Calculated properties

a-InGaZnO<sub>4</sub> (low density, 5.53 g/cc), Zn atom (neighbours O at 1.93, 1.95, 1.97 and 2.01 Å; nearest metal In at 3.11 Å; 2.96 Å from the defect) at interstitial H (charge 0; as H on metal; nearest metals In at 2.1 Å, In at 2.7 Å, In at 2.8 Å, Zn at 3.0 Å and In at 3.4 Å) | LAK on r2SCAN geometries (remark: a learned potential made the glass; this form is never the stable one in HSE06) | s contribution to the local spin moment in the PAW sphere -0.002 electrons | p component of the local spin magnetization in the PAW sphere -0.003 electrons | d component of the site-projected spin magnetisation (PAW sphere) 0.003 electrons